Computed values

Calculations on the vacancy–H complex (V(P)–Hᵢ) in GaP (charge -1, spin 1/2, about Cs symmetry, nucleus: P with 4 Ga at 2.35 to 2.42 Å, 5.78 Å from the atom with the most spin, mean of 2 alike) with r2SCAN on HSE06 geometries yield a local spin population from Voronoi analysis of 0.030 electrons. With r2SCAN+rVV10, we obtain for a metal-ferroelectric-metal stack of (001)-oriented P4mm PbTiO₃ and Fe(001) electrodes at zero bias (PbO-ended film 17 cation planes thick, bcc Fe electrodes in-plane matched to the film, abrupt single-domain, plane numbering increasing along P) (remark: not checked against measurements) a Bader charge averaged over the cations in cation plane 1 of 1.32 e, a Bader charge averaged over the cations in cation plane 2 of 2.30 e, a Bader charge averaged over the cations in cation plane 3 of 1.43 e, a Bader charge averaged over the cations in cation plane 4 of 2.30 e, a Bader charge averaged over the cations in cation plane 5 of 1.43 e and a Bader charge averaged over the cations in cation plane 6 of 2.30 e. With PBEsol, we obtain for vacancy-compensated In-doped Pca2₁ HfO₂, In on 6.25% of cation sites and vacancies on 1.56% of O sites ((111) thin film, in-plane biaxial strain 0%, one Hf₃₀In₂O₆₃ quasirandom supercell, homogeneous ferroelectric switching with the path passing through the tetragonal polymorph) (remark: the same calculation in r2SCAN+rVV10 missed its lab check; real films switch at far lower fields) a forward intrinsic coercive field (maximum-slope estimate from the switching path) of 15.7 MV/cm and an intrinsic switching field from the maximum slope of the energy path, backward of 15.9 MV/cm. Calculations on the reaction HF(g) → F(surface) + 1/2 H2(g) on GaAs(110) + 17.7 F/nm² (adsorbed on the bare surface) (in-plane supercell area: 1.35 nm2) with r2SCAN+rVV10 (remark: this method missed its lab check on metals; a rebuilt layer, which a real surface needn't reach) yield an average ΔE of reaction over the coverage range from zero to the present coverage of -0.63 eV. Calculations on the HI* + O* → OH* + I* step on the Co/Si-terminated (110) facet of CoSi₂ with harmonic transition-state theory on optB88-vdW//rev-vdW-DF2 (remark: the same calculation in rev-vdW-DF2 missed its lab check on barriers; a lower minimum lies just before the saddle) yield a log10 of the forward rate constant in s⁻¹ at 200 °C, per site at unit coverages of 12.7, a log10 of the forward rate constant in s⁻¹ at 300 °C, per site at unit coverages of 12.6 and a log10 of the forward rate constant in s⁻¹ at 400 °C, per site at unit coverages of 12.4. With PBEsol, we obtain for diffusion of the pair of substitutional Mo and a vacancy on Al sites along the (211) twin boundary in θ-CuAl2 (remark: not checked against measurements) a ΔE_seg (reference: same defect in bulk CuAl₂, negative = segregation favored) of -0.82 eV. Calculations on the N–vacancy complex (N(O)–V(Y)) in cubic Y₂O₃ (charge -3, spin 1/2, on the Y site with 6 O at a mean 2.28 Å, about C1 symmetry, nucleus: O with 3 Y at 2.13 to 2.23 Å, 3.25 Å from the atom with the most spin) with HSE06 yield a smallest-magnitude principal value of the ¹⁷O hyperfine tensor of -0.42 MHz, a ¹⁷O principal hyperfine coupling constant (middle by magnitude) of -0.69 MHz, an oxygen-17 hyperfine interaction tensor eigenvalue farthest from zero of -6.63 MHz and an A_iso^core(¹⁷O) of 1.63 MHz. Calculations on the Ti–F complex (Ti(Zr)–Fᵢ) in monoclinic ZrO₂ (charge -2, spin 1/2, about C1 symmetry, nucleus: F with 3 Zr at 2.21 to 2.38 Å and 5 O at 2.30 to 2.53 Å, part of the defect, 3.26 Å from the atom with the most spin) with HSE06 (remark: in a test radical the isotropic part was over 25% off the all-electron value) yield an isotropic part of the fluorine-19 hyperfine coupling of -0.37 MHz and an axial component b of the fluorine-19 hyperfine interaction (A∥ = a_iso + 2b) of 3.10 MHz.